DFT results

CaY2HfO6 [R3]
functional: HSE06 hybrid DFT
E_form: -3.5 eV per atom

BiBr3 [Pnma]
functional: r2SCAN+D4
net magnetization: 0.0 μ_B/atom

Pt4AlSi [P31m]
functional: r2SCAN meta-GGA
average volume per atom: 15 Å3/atom

K4CdAs2 [R-3m]
functional: HSE06 hybrid DFT
theoretical minimum direct band gap: 1.33 eV

MnTiF8 [Imm2], element: Li
functional: r2SCAN+U
average binding energy Eb of Li in the voids of the host lattice: 5.30 eV per atom
average open-circuit voltage (OCV) for Li insertion: 5.30 V
volumetric swelling on lithium uptake: 10.3 %
inserted Li per f.u.: 1
ΔE vs. competing phases (Li-filled host): 41 meV/atom

Cs3Pb2F11 [I4/mmm]
functional: DFT (PBEsol)
net magnetization: 0.0 μ_B/atom

Ta3Co2PtSn3 [Imm2]
functional: r2SCAN meta-GGA
average volume per atom: 18 Å3/atom

Li3AlS3 [Cmc21]
functional: r2SCAN+rVV10
density: 1.91 g/cm3
cohesive energy of the solid: 3.99 eV per atom

Ba2BiFeO6 [Fm-3m]
functional: r2SCAN+U
maximum local moment m_max: 3.93 Bohr magnetons
μ0M: 0.00 T
energy change from FM to the most stable non-FM ordering: -127 meV per magnetic atom

(H2O2)(Cl2)2 [P21]
functional: r2SCAN+D3
theoretical band gap: 2.9 eV

La2CoReO6 [P21/c]
functional: r2SCAN meta-GGA
remark: the magnetic order is undecided
net magnetization: 0.0 μ_B/atom

Co7Be3B8 [P6/mmm]
functional: r2SCAN meta-GGA
maximum local moment m_max: 0.80 Bohr magnetons
μ0M: 0.00 T
absolute spin polarisation at the Fermi level: 0.0 %
energy change from FM to the most stable non-FM ordering: -7 meV per magnetic atom

LiLuO2 [P21/c]
functional: r2SCAN meta-GGA
average volume per atom: 10 Å3/atom

Zn2VN3 [Cmc21]
functional: r2SCAN meta-GGA
E_form: -0.6 eV per atom

Li2MoO4 [Fd-3m]
functional: r2SCAN meta-GGA
bulk elastic modulus: 73 GPa

Eu2ZnN2 [I4/mmm]
functional: r2SCAN meta-GGA
E_form: -0.9 eV per atom